Calculated properties

a learned potential (on structures that it relaxed and DFT didn't) gives Al3ClK4O12Si3 (P-43n) (ion: K, by: vacancy, directions: 1) a K vacancy migration barrier along the lowest-energy path (machine-learning potential) of 0.79 eV.